Computed values

- FeCo2NiPd (space group P-1), P-1 order with 60% unlike pairs: r²SCAN (remark: doubtful: it includes the strain energy of another functional's geometry) formation energy from the elements 0.03 eV/atom
- SrPbSn2O6 (space group P4/nbm): PBEsol formation energy from the elements -1.92 eV/atom
- C2Mn4NbPt (space group No. 71): MACE-MPA-0 (machine-learned potential) formation energy from the elements -0.22 eV/atom
- Co5NiO8 (space group No. 216): PBEsol (remark: doubtful: the cell isn't fully relaxed) formation energy from the elements -1.09 eV/atom
- C5Nb6P (space group No. 162): PBEsol formation energy from the elements -0.49 eV/atom
- Co3IrNb2 (space group No. 166): r²SCAN formation energy from the elements -0.14 eV/atom
- S2Sb9Se4 (space group No. 2): r²SCAN formation energy from the elements -0.13 eV/atom
- AgSn2Sb (space group R-3m): PBEsol formation energy from the elements 0.04 eV/atom
- NaCl-type gallium arsenide: SG4 formation energy from the elements -0.06 eV/atom; vs measured: GaAs (F-43m): formation enthalpy -17 kcal/mol (298 K)
- Hg3MgSr2 (space group No. 8): HSE06 formation energy from the elements -0.45 eV/atom
- AuScSn (space group No. 194): HSE06 (remark: doubtful: it includes the strain energy of another functional's geometry) formation energy from the elements -0.61 eV/atom
- Co2ZnZr (space group No. 225): OFR2 formation energy from the elements -0.28 eV/atom
- Li2NaS6Y3 (space group No. 12): r²SCAN formation energy from the elements -2.15 eV/atom
- Lu4S3Se (space group No. 65): r²SCAN formation energy from the elements -2.01 eV/atom
- Ir6TaTi (space group No. 187): r²SCAN formation energy from the elements -0.73 eV/atom
- AlAs2In5N4 (space group No. 156): OFR2 (remark: doubtful: it includes the strain energy of another functional's geometry) formation energy from the elements -0.14 eV/atom